Calculations on triclinic W4Ta3La7O30 [P-1] with r²SCAN yield an occupation n_5d per W atom of 3.0, a centroid of the occupied W 5d PDOS (E_VBM = 0) of -4.20 eV, an occupation n_2p per O atom of 4.8 and a centroid of the occupied O 2p PDOS (E_VBM = 0) of -2.08 eV. Calculations on LiUO2(PO4) [P-1] with r2SCAN shifted to the HSE06 gap yield a direct optical absorption onset E_onset at 1 μm⁻¹ of 4.55 eV, a computed energy difference ΔE (absorption onset minus band gap) of 0.33 eV, a direct optical absorption onset E_onset at 10 μm⁻¹ of 4.79 eV, a direct absorption coefficient at 589 nm of 0.00 per μm and a photovoltaic efficiency limit of a 0.5 μm film from direct optical transitions of 0.0 %.